Calculated properties

Calculations on the Fe-Co-Sn compound Fe2Co2Sn in R-3m with HSE06 yield an electronic density of states near the Fermi level (within about 0.2 eV) of 0.314 states/eV per atom, a spin polarisation near the Fermi level of -35.41 % and a largest local spin magnetic moment μ_spin of 3.137 μ_B.

With mBEEF, we obtain for Ru2PtPdNi4 in Pmm2 (+2% biaxial strain in the (010) plane) an electronic density of states near the Fermi level (within about 0.2 eV) of 1.625 states/eV per atom.

With PBEsol, we obtain for HfTa2Se4 (hafnium tantalum selenide) in C2/m an electronic density of states near the Fermi level (within about 0.2 eV) of 0.650 states/eV per atom.

Calculations on the Pt-Cu compound PtCu3 in Pm-3m (+2% equibiaxial strain in (110), other strain components zero) with r2SCAN yield an electronic density of states near the Fermi level (within about 0.2 eV) of 0.415 states/eV per atom, an E(ε) − E(0) of 12.40 meV per atom and a mean in-plane stress σ∥ (positive = tensile) of 7.574 GPa.